Relaxed structures from a DFT study of the reaction Si2H6* → SiH3SiH2* + H* on Ru(10-15) precovered with 8.9 O per nm²

They can include metastable forms and reference structures, such as a clean host or a free molecule. Learned potentials proposed many of the starting structures, and made any amorphous part.

A slab (O12Ru80), relaxed in rev-vdW-DF2 with the first 40 atoms held:
92
Lattice="12.5651 0 0 -1.1695 10.7792 0 0 0 25" pbc="T T F"
Ru 6.883 0.747 6
Ru 6.591 3.442 6
Ru 6.299 6.136 6
Ru 6.006 8.831 6
Ru 0.308 0.034 6.134
Ru 0.016 2.728 6.134
Ru -0.276 5.423 6.134
Ru -0.569 8.118 6.134
Ru 4.544 1.856 6.803
Ru 4.252 4.551 6.803
Ru 3.96 7.246 6.803
Ru 3.667 9.941 6.803
Ru 10.535 1.143 6.937
Ru 10.242 3.838 6.937
Ru 9.95 6.533 6.937
Ru 9.657 9.227 6.937
Ru 2.498 0.271 7.607
Ru 2.205 2.966 7.607
Ru 1.913 5.661 7.607
Ru 1.621 8.355 7.607
Ru 8.196 2.252 7.741
Ru 7.903 4.947 7.741
Ru 7.611 7.642 7.741
Ru 7.318 10.337 7.741
Ru 0.159 1.381 8.411
Ru -0.134 4.075 8.411
Ru -0.426 6.77 8.411
Ru -0.718 9.465 8.411
Ru 6.149 0.667 8.544
Ru 5.857 3.362 8.544
Ru 5.564 6.057 8.544
Ru 5.272 8.752 8.544
Ru 10.385 2.49 9.214
Ru 10.092 5.185 9.214
Ru 9.8 7.88 9.214
Ru 9.508 10.574 9.214
Ru 3.81 1.777 9.348
Ru 3.518 4.471 9.348
Ru 3.225 7.166 9.348
Ru 2.933 9.861 9.348
Ru 8.338 0.904 10.007
Ru 8.046 3.599 10.008
Ru 7.753 6.294 10.008
Ru 7.461 8.989 10.008
Ru 1.78 0.193 10.123
Ru 1.488 2.889 10.123
Ru 1.195 5.583 10.123
Ru 0.902 8.278 10.123
Ru 5.983 2.013 10.806
Ru 5.691 4.708 10.806
Ru 5.399 7.403 10.806
Ru 5.106 10.098 10.806
Ru 11.971 1.299 10.941
Ru 11.678 3.994 10.941
Ru 11.386 6.688 10.941
Ru 11.094 9.383 10.941
Ru 3.928 0.427 11.597
Ru 3.635 3.121 11.598
Ru 3.343 5.817 11.598
Ru 3.05 8.511 11.597
Ru 9.688 2.413 11.842
Ru 9.395 5.108 11.841
Ru 9.102 7.803 11.841
Ru 8.81 10.498 11.841
Ru 1.699 1.548 12.336
Ru 1.407 4.243 12.335
Ru 1.115 6.938 12.336
Ru 0.825 9.632 12.337
Ru 7.484 0.812 12.519
Ru 7.193 3.507 12.518
Ru 6.899 6.202 12.519
Ru 6.607 8.897 12.52
O 9.305 1.01 13.243
Ru 11.966 2.662 13.165
O 9.013 3.704 13.243
Ru 11.674 5.357 13.165
O 8.72 6.399 13.243
Ru 11.38 8.051 13.164
O 8.428 9.094 13.243
Ru 11.088 10.746 13.164
Ru 5.281 1.936 13.354
Ru 4.989 4.631 13.354
Ru 4.695 7.327 13.354
Ru 4.402 10.021 13.353
O 0.689 1.438 14.055
O 0.396 4.134 14.055
O 0.103 6.828 14.055
O -0.19 9.523 14.054
O 5.242 0.57 14.692
O 4.956 3.265 14.693
O 4.66 5.959 14.692
O 4.363 8.654 14.692
